{"formula": "gas-phase reaction Ta((CH3)3CN)(N(CH3)2)3 + SiH4 → Ta((CH3)3CNH)(N(CH3)2)3(SiH3)", "xc": "ωB97X-D3(BJ)", "Hirshfeld charge on the Ta in the product [e]": 0.61}